Computed values

formula, space group, functional, DOS within ~0.4 eV of EF [states/eV per atom]
AuAg2S2, "I4/mmm, #139", PBEsol+SOC, 0.207
BaPdRuGe2, "I-4m2, #119", r²SCAN, 0.336